Calculated properties

compound & symmetry & functional & compression modulus [GPa] & experimental value \\
\hline
Na3GaF6 & P21/c & DFT (r2SCAN) & 55 & - \\
W2Fe3P & P63/mmc & DFT-PBEsol & 293 & - \\
CaGeO3 wollastonite & P-1 & DFT (r2SCAN) & 88 & bulk modulus = 82 GPa (wollastonite) \\
NaBaSi & Cmcm & r²SCAN+rVV10 & 20 & - \\
zircon-type CaCrO4 & - & r²SCAN+U & 80 & bulk modulus = 103.7 GPa \\
ordered CdSe0.75S0.25 & Pmn21 & DFT (r2SCAN) & 53 & - \\
Y3Si2 & P4/mbm & r²SCAN+rVV10 & 81 & - \\
NaCuO2 & C2/m & r²SCAN+U & 73 & - \\
Zr2ZnSb3 & P-4m2 & r²SCAN+rVV10 & 97 & - \\
Ta3Re & Fm-3m & DFT (r2SCAN) & 250 & - \\
PbHoCuSe3 & Pnma & r²SCAN+rVV10 & 57 & - \\
Y2CuGe4O12 & P-1 & DFT (r2SCAN) & 102 & - \\
RbOs2O6 & Fd-3m & DFT (r2SCAN) & 137 & - \\
Sr3MgPd & Cm & DFT (r2SCAN) & 16 & - \\
La2GeSi2 & Cmcm & DFT (r2SCAN) & 77 & - \\
Sr3CaGe8 & R32 & DFT (r2SCAN) & 52 & - \\
Li5AlO4 & Pmmn & DFT (r2SCAN) & 87 & - \\
NaLuTi2O6 & Pmn21 & DFT (r2SCAN) & 179 & - \\
Hf3N & R-3c & DFT (r2SCAN) & 160 & - \\
Sc6CAs2 & P21/c & DFT (r2SCAN) & 82 & - \\
Zr2Ir3In2 & R3m & DFT (r2SCAN) & 173 & - \\
NaRa3Ti5Ta3O21 & Cmc21 & DFT (r2SCAN) & 155 & - \\
CuAlGeS4 & I-4 & r²SCAN+D4 & 53 & - \\
ScSbS3 & P21/m & r²SCAN+rVV10 & 36 & - \\
Ni6ZnSn & P-6m2 & DFT (r2SCAN) & 184 & - \\
Mn(SeO3)2 & P21/c & r²SCAN+U & 41 & - \\
K2BaBi3O9 & P-3m1 & r²SCAN+rVV10 & 126 & - \\
AgInSnS4 & P4122 & DFT (r2SCAN) & 71 & - \\
Ag7Cd & Fm-3m & DFT (r2SCAN) & 100 & - \\
Co2NbSn & Fm-3m & DFT (r2SCAN) & 188 & - \\
Ca2Ru3Ir2B4 & Fmmm & DFT (r2SCAN) & 178 & - \\
monazite-type SrSeO4 & - & DFT (r2SCAN) & 61 & - \\